| formula | symmetry | system | theory | remark | work function φ [eV] |
|---|---|---|---|---|---|
| tetragonal zirconium silicon sulfide | P4/nmm | (100) surface, 7.0 Å thick | LDA | doubtful | 4.9 |
| FeB-type titanium monosilicide | Pnma | (010) surface, 5.5 Å thick | PW91 | - | 3.9 |